| crystal | system | theory | remark | result |
|---|---|---|---|---|
| intermediate of the gas-phase ligand exchange Pt(CH3)2(cod) + AlH(CH3)2 → PtH(CH3)(cod) + Al(CH3)3 | singlet, with both the old and the new bonds; cod: 1,5-cyclooctadiene | r²SCAN-D4//ωB97X-D3(BJ) | not checked against measurements | enthalpy change from the free reactants at 298 K -79.4 kJ/mol |
| the aqueous cleavage of the Si-Si bond of SiF-Si across the dimer of a nine-atom cage cut from Si(100) and capped with H (a cluster model of silicon) by water | 3 further explicit waters, in pure water, associative path | B3LYP-D4/C-PCM | this method missed its lab check | rise in G at 25 °C evaluated between the same two points as the ωB97M-V barrier 91.6 kJ/mol |